Computed values

amorphous SiO₂ with 4.1×10¹⁴ OH/cm², Mo(CO)6 adsorbed on a full inhibitor layer of butyl(dimethylamino)dimethylsilane (bound by SiMe2(nBu)(NMe2) + H* → SiC6H15* + C2H7N; 2.1 per nm²), less one molecule per cell,, 1.45 nm² cell by r²SCAN+rVV10 (remark: not checked against measurements; one patch of a glass that a learned potential made; the slab has a lower form) -> molecular adsorption energy (negative if bound) -0.59 eV
W (110), bare, SiH3(NSi2H6) adsorbed, 1.13 nm² cell by rev-vdW-DF2//r²SCAN+rVV10 (remark: this method missed its lab check on desorption) -> molecular adsorption energy (negative if bound) -5.99 eV
a-Si₃N₄ with 4.3 NH₂/nm² and 4.3 NH/nm², tetrakis(dimethylamido)hafnium adsorbed on a full inhibitor layer of butanoic acid (bound by nPrCOOH + NH2* → C4H7O2* + NH3; 4.3 per nm²), less one molecule per cell,, 1.16 nm² cell by ωB97M-V//r²SCAN+rVV10 (remark: not checked against measurements; one patch of a glass that a learned potential made; the slab has a lower form) -> molecular adsorption energy (negative if bound) -0.83 eV